According to r²SCAN, one Cl atom replacing one O atom in a-InGaZnO<sub>4</sub> cooled at a rate of 270 K ps⁻¹ (on a fourfold-coordinated O site with Zn (1.89, 1.95, 2.10 Å) and In (2.17 Å) neighbors in the pristine host) (remark: a learned potential made the glass; not checked against measurements; one site in one model; includes a lasting rearrangement of the glass) has a Fermi level, counted upwards from the conduction band minimum, at which the ion takes two electrons and parts into a neutral O vacancy and a distant ion (charge +1) of 1.00 eV.